Calculated properties

ordered Al$_{0.75}$Ga$_{0.25}$Sb (space group P3m1)
functional: LDA
remark: doubtful: it includes the strain energy of another functional's geometry
ΔE$_{mix}$ vs. P63mc AlSb and P63mc GaSb: 1.445 meV per atom

ordered Al$_{0.25}$Ga$_{0.75}$Sb (space group P3m1)
functional: MACE-MPA-0 (machine-learned potential)
remark: doubtful: the cell and its end members may not have kept one structure
ΔE$_{mix}$ vs. P63mc AlSb and P63mc GaSb: -1.693 meV per atom

AlGaSb2 (space group P3m1)
functional: PBE0
remark: doubtful: it includes the strain energy of another functional's geometry
ΔE$_{mix}$ vs. P63mc AlSb and P63mc GaSb: 2.100 meV per atom